Simulation summary

r2SCAN with a full core hole run on glassy InGaZnO4, O atom (neighbours In at 2.09 Å (which has 5 O), In at 2.10 Å (5 O), In at 2.14 Å (5 O); 2.63 Å from the defect) at an O vacancy (charge +2; the missing O was bonded to 2 In and 2 Zn; nearest metals Zn at 2.2 Å, In at 2.4 Å, In at 2.4 Å, Ga at 3.0 Å and Zn at 3.5 Å), 1 eV broadening, energies calibrated against the measured ZnO peak (remark: such values missed their lab check; a learned potential made the glass; includes a lasting rearrangement of the glass) finished: O K-edge onset energy (σ = 0.25 Mb) = 531.01 eV, centre of gravity of the oxygen K-edge X-ray absorption spectrum over 528–548 eV = 538.34 eV, energy of the 1st of 4 peaks in the oxygen K-edge X-ray absorption spectrum = 532.2 eV, energy of the 2nd of 4 peaks in the O K-edge XANES = 536.4 eV, position of the 3rd of 4 oxygen K-edge X-ray absorption peaks = 538.5 eV, position of the 4th of 4 absorption peaks at the O K edge = 546.9 eV
LAK on r2SCAN geometries run on amorphous oxide with a metal composition of In:Ga:Zn = 2:1:1, Ga atom (bonded to 4 O; 3.93 Å from the defect) at an O vacancy (charge +2; the missing O was bonded to 4 In; nearest metals In at 2.1 Å, In at 2.2 Å, In at 2.6 Å, In at 2.9 Å and In at 3.5 Å) (remark: such values missed their lab check; a learned potential made the glass) finished: ⁷¹Ga C_Q = -6.4 MHz
HSE06 on r2SCAN geometries run on amorphous In-Ga-Zn oxide (In:Ga:Zn = 1:3:2), O atom (bonded to 1 Ga and 3 Zn; to 1 Ga and 2 Zn without the defect; 2.36 Å from the defect) at interstitial H (charge +1; as a hydroxyl; nearest metals Zn at 2.4 Å, In at 2.4 Å, Zn at 2.5 Å, Zn at 2.7 Å and Zn at 2.7 Å) (remark: such values missed their lab check; a learned potential made the glass) finished: C_Q(¹⁷O) = -3.56 MHz
transition-state theory on r2SCAN+rVV10 run on single silver atom on the (0001) face of ruthenium (remark: this method missed its lab check on barriers; the program warned about an electronic state; only a scale, as the barrier is under 3 kT) finished: single-path hopping rate in the most favorable direction at 25 °C = 7.5e+10 s⁻¹, single-path hopping rate in the most favorable direction at 100 °C = 1.3e+11 s⁻¹, single-path hopping rate in the most favorable direction at 250 °C = 2.4e+11 s⁻¹, single-path hopping rate in the most favorable direction at 400 °C = 3.4e+11 s⁻¹